DFT results

DFT (LDA) run on NiCoS2(10-10) [P-3m1, No. 164], film 5.8 angstroms in thickness (remark: doubtful: it includes the strain energy of another functional's geometry) finished: surface energy = 0.70 J/m2
DFT-r2SCAN run on Al2CS(11-20) [R3m, No. 160], film 5.2 angstroms in thickness (remark: doubtful: it includes the strain energy of another functional's geometry) finished: surface energy = 1.46 J/m2